crystal & space group & functional & result \\
\hline
PaCl$_4$F & I4/m & r2SCAN+rVV10 & average Bader volume per Pa atom 17.4 Å³; average Bader volume per Cl atom 33.1 Å³; average Bader volume per F atom 16.4 Å³ \\
Bi$_2$BaS$_4$ & P$\bar{6}$ & r2SCAN+rVV10 & average Bader volume per Ba atom 26.1 Å³; average Bader volume per Bi atom 22.5 Å³; average Bader volume per S atom 29.3 Å³ \\
Pt$_4$Y$_5$ & Pnma & DFT (r2SCAN) & average Bader volume per Y atom 15.7 Å³; average Bader volume per Pt atom 32.3 Å³ \\
Au$_3$CoTi$_8$ & P4/mmm & DFT (r2SCAN) & average Bader volume per Ti atom 13.2 Å³; average Bader volume per Co atom 18.1 Å³; average Bader volume per Au atom 23.2 Å³ \\
HgTlLiF$_6$ & P$\bar{3}$1c & DFT (r2SCAN) & average Bader volume per Li atom 2.9 Å³; average Bader volume per Tl atom 15.3 Å³; average Bader volume per Hg atom 18.4 Å³; average Bader volume per F atom 14.7 Å³ \\
Sc4Ge2O & I4/mmm & DFT (r2SCAN) & average Bader volume per Sc atom 11.9 Å³; average Bader volume per Ge atom 33.9 Å³; average Bader volume per O atom 11.6 Å³ \\
GaCu$_6$Ca$_{12}$ & Im$\bar{3}$ & DFT (r2SCAN) & average Bader volume per Ca atom 18.6 Å³; average Bader volume per Cu atom 37.2 Å³; average Bader volume per Ga atom 64.5 Å³ \\
AuAg$_2$LiBr$_6$ & P1 & r2SCAN+rVV10 & average Bader volume per Li atom 4.0 Å³; average Bader volume per Ag atom 20.5 Å³; average Bader volume per Au atom 20.6 Å³; average Bader volume per Br atom 33.3 Å³ \\